PBE+D3(BJ) run on monoclinic Mo3ReS7Te (Cm), +0.75% (100) biaxial strain finished: unit-cell edge length a = 25.36 Å, lattice constant b = 3.179 Å, c-axis lattice parameter = 5.536 Å, calculated density = 6.299 g cm⁻³, average nearest-neighbor distance ⟨dNN⟩ = 2.423 Å, shortest Mo–neighbor distance in the first coordination shell = 2.402 Å